{"formula": "Cr3MnGa2 intermetallic", "sg": "P4/mmm", "xc": "r2SCAN", "net magnetization [Bohr magnetons per atom]": 1.17}
{"formula": "Dy5SiS5", "sg": "C2/m", "xc": "r2SCAN", "remark": "4f moments left out", "net magnetization [Bohr magnetons per atom]": 0.00}
{"formula": "Lu2Mn3Sb3O14", "sg": "C2/m", "xc": "r²SCAN+U", "remark": "the magnetic order is undecided", "net magnetization [Bohr magnetons per atom]": 0.18}
{"formula": "La3NiIr2", "sg": "Pnma", "xc": "r2SCAN", "net magnetization [Bohr magnetons per atom]": 0.00}